## Si, complex formed by a substitutional Te atom and a substitutional Te atom, charge +1, spin 1/2, about C3v symmetry, nucleus: Te with 3 Si at 2.56 to 2.57 Å, part of the defect, 2.56 Å from the atom with the most spin
HSE06 hybrid DFT results
remark: probably depends on the cell's size; the isotropic part lacks core polarization; in a test radical the isotropic part was over 25% off the all-electron value
tellurium-125 principal hyperfine constant smallest in magnitude: -1886 MHz
tellurium-125 hyperfine principal value, middle by magnitude: -1886 MHz
principal hyperfine constant A of ¹²⁵Te with the greatest absolute value: -2028 MHz